formula & symmetry & system & functional & remark & (001) out-of-plane strain [%] \\
\hline
WMoGeSi$_{3}$ & P4mm & +2.4% (001) biaxial strain & PBE & - & -0.856 \\
delta′-Ti2N & I41/amd & -0.8% biaxial strain in the (001) plane & PBEsol & - & 0.453 \\
Ba$_{2}$TaSnO$_{6}$ (barium tantalum tin oxide) & P4/mmm & +3% (001) biaxial strain & PBEsol & - & -1.203 \\
HfTiSi2O8 & I-4m2 & -2.4% biaxial strain in the (001) plane & PBE & - & 1.932 \\
intermetallic NiGaZn$_{2}$ & P4/mmm & +1% (001) biaxial strain & PBE & - & -1.397 \\
intermetallic MnFe & P4/nmm & +1.5% (001) biaxial strain & PBEsol & - & -1.901 \\
LiLaW2O8 & I-4 & -1% biaxial strain in the (001) plane & PBEsol & - & 0.737 \\
Ag$_{6}$InSi (silver indium silicide) & P4/mmm & +1.5% (001) biaxial strain & r2SCAN & - & -2.139 \\
intermetallic Mn$_{3}$Sn & I4/mmm & +3.6% (001) biaxial strain & PBEsol & - & -3.877 \\
ReMoO$_{6}$ (rhenium molybdenum oxide) & P4/nmm & -3% (001) biaxial strain & r2SCAN & - & 5.184 \\
rutile nickel difluoride & P4$_{2}$/mnm & -1.6% (001) biaxial strain & PBEsol & - & 1.503 \\
rutile (titania) & - & -0.75% (001) biaxial strain & PBE & - & 0.488 \\
HZO & P$\bar{4}$m2 & +3% (001) biaxial strain & PBE & - & -1.026 \\
CoNiSi$_{4}$ (cobalt nickel silicide) & P4/mmm & -3.6% (001) biaxial strain & PBE & - & 4.673 \\
GaAlP2 & P-4m2 & +1% biaxial strain in the (001) plane & PBE & - & -0.901 \\
cadmium diarsenide & I4$_{1}$22 & +1% (001) biaxial strain & PBEsol & - & -0.824 \\
CoTiF$_{6}$ (cobalt titanium fluoride) & Fm$\bar{3}$m & -1.5% (001) biaxial strain & r2SCAN & not the ground state; doubtful: the cells may be in different spin or electronic states, so their differences needn't come from the stated change & 1.523 \\
SrAg$_{2}$Si$_{2}$ (strontium silver silicide) & I4/mmm & -2% (001) biaxial strain & PBEsol & - & 1.731 \\
Zr$_{3}$TiO$_{8}$ (zirconium titanium oxide) & I$\bar{4}$2m & +1% (001) biaxial strain & PBE & - & -0.627 \\
CaGaN (calcium gallium nitride) & P4/nmm & +0.8% (001) biaxial strain & PBEsol & - & -0.291 \\
intermetallic MnFe$_{4}$ & I4/mmm & +1% (001) biaxial strain & PBE & doubtful & -0.710 \\
Cd$_{2}$SSe & P$\bar{4}$m2 & +3% (001) biaxial strain & PBEsol & - & -4.579 \\
PbSnO$_{2}$ (lead tin oxide) & P4/nmm & -1.6% (001) biaxial strain & PBE+D3(BJ) & - & 1.754 \\
Cu$_{3}$Te$_{2}$ (copper telluride) & P4mm & +1.5% (001) biaxial strain & PBEsol & - & -1.429 \\